CuAs2O6 [C2/c], (100) surface plane, top layer half a layer of Cu, then O, from the bulk band edges / DFT (r2SCAN) / CBM depth below vacuum: 5.50 eV
Ge2SiS4 [P21/c], (010) surface plane, top layer S, then 2 S, from the bulk band edges / hybrid DFT (HSE06) / CBM depth below vacuum: 3.41 eV
Mo2DyCsO8 [P2/c], (101) surface plane, top layer O, then O and 2 O, from the bulk band edges / DFT (r2SCAN) (remark: 4f levels left out) / CBM depth below vacuum: 3.88 eV
Lu2Si2O7 [C2/m], (110) surface, ending in 2 O over Lu, from the bulk band edges / DFT (r2SCAN) / CBM depth below vacuum: 2.06 eV
VMnSbO6 [Pbcn], (010) surface plane, top layer 2 O, then Mn, from the bulk band edges / hybrid DFT (HSE06) / CBM depth below vacuum: 4.10 eV
olivine-type CaYGaO4 [Pnma], (010) surface, ending in half a plane of Ca over O, from the bulk band edges / hybrid DFT (HSE06) / CBM depth below vacuum: 1.19 eV
ilmenite-type magnesium metagermanate, (10-11) surface plane, top layer O, then Ge, from the bulk band edges / DFT (r2SCAN) / CBM depth below vacuum: 4.00 eV
SrZn2P2 [P-3m1], (0001) surface, ending in Zn over P, from the bulk band edges / DFT (r2SCAN) / CBM depth below vacuum: 3.56 eV
half-Heusler RhThSb, (111) surface plane, top layer Th, then Rh, from the bulk band edges / hybrid DFT (HSE06) / CBM depth below vacuum: 1.90 eV
Zr2O(PO4)2 [Cmce], (100) surface, ending in 2 O over Zr2O5P2, from the bulk band edges / hybrid DFT (HSE06) / CBM depth below vacuum: 2.96 eV
Sn2ZnBeAs4 [I-42m], (101) surface plane, top layer half a layer of Sn, then As, from the bulk band edges / DFT (r2SCAN) / CBM depth below vacuum: 4.47 eV
NiMgO2 [P4/mmm], (001) surface plane, top layer MgO, then NiO, from the bulk band edges / r2SCAN+U / CBM depth below vacuum: 1.29 eV
NbBi3O7 [P-1], (001) surface plane, top layer half a layer of Bi, then O, from the bulk band edges / DFT (r2SCAN) / CBM depth below vacuum: 3.93 eV
CdAsP [I212121], (001) surface plane, top layer 2 As, then P, from the bulk band edges / hybrid DFT (HSE06) / CBM depth below vacuum: 4.31 eV
chalcopyrite copper gallium ditelluride, (001) surface plane, top layer half a layer of Te, then CuGa, from the bulk band edges / hybrid DFT (HSE06) / CBM depth below vacuum: 3.31 eV
CrTi2O5 [P-1], (010) surface, ending in Cr2O2 over O, from the bulk band edges / hybrid DFT (HSE06) / CBM depth below vacuum: 2.78 eV
Cu2InGaTe4 [I-42m], (101) surface, ending in In over Te, from the bulk band edges / hybrid DFT (HSE06) / CBM depth below vacuum: 4.16 eV
C2H5CdN3O5S [P-1], (1-12) surface plane, top layer O, then HO, from the bulk band edges / r2SCAN+rVV10 / CBM depth below vacuum: 2.10 eV
BeZn3O4 [Pmn21], (110) surface plane, top layer BeO, then ZnO, from the bulk band edges / hybrid DFT (HSE06) / CBM depth below vacuum: 3.93 eV
La3SbO7 [Cmcm], (110) surface, ending in half a plane of O over O, from the bulk band edges / hybrid DFT (HSE06) / CBM depth below vacuum: 1.72 eV
Cd2ZnTe3 [Cc], (010) surface, ending in CdZnTe2 over Te, from the bulk band edges / hybrid DFT (HSE06) / CBM depth below vacuum: 3.95 eV
cubic K2SiF6 [Fm-3m], (111) surface, ending in K over 3 F, from the bulk band edges / hybrid DFT (HSE06) / CBM depth below vacuum: -0.43 eV
Al2Fe3Si3 [P-1], (10-1) surface plane, top layer FeAl, then Si, from the bulk band edges / hybrid DFT (HSE06) / CBM depth below vacuum: 3.24 eV
hexagonal PuH3 [P63/mmc], (10-11) surface, ending in H over 2 H, from the bulk band edges / DFT (r2SCAN) / CBM depth below vacuum: 3.79 eV